Computed values

We ran r²SCAN on Fe4Rh3Pd [Im-3m] and found that its atomic volume is 13.5 Å3/atom.

When Ni5GeO4(BO3)2 [C2/c] is calculated with r²SCAN+U, the total magnetic moment per atom is 0.00 μB/atom.

When Ag3SbO3 [R-3] is calculated with r²SCAN+rVV10, the total magnetic moment per atom is 0.00 μB/atom.

When Li2B3O4N [Cmc2_1] is calculated with r²SCAN, the average sound velocity v_m is 6.70 km s⁻¹, the fastest elastic wave speed in any crystal direction is 13.92 km s⁻¹, the minimum sound velocity over all directions is 3.40 km s⁻¹, the Z_ac (polycrystalline) is 32.5 MRayl and the Cahill minimum thermal conductivity κ_min at 300 K is 1.96 W/(m K).